Calculated properties

formula  case  method  remark  Ag 3d binding energy minus that of silver substituting for zinc in charge state -1 [eV]
ZnO  complex formed by Ag substituting for Zn and Li at an interstitial site, charge 0, atom: Ag with 4 O at 2.16 to 2.50 Å, 1 Li at 2.51 Å and 1 Zn at 2.79 Å, part of the defect  PBEsol ΔSCF on r²SCAN geometries  such values missed their lab check, which had only other elements  1.05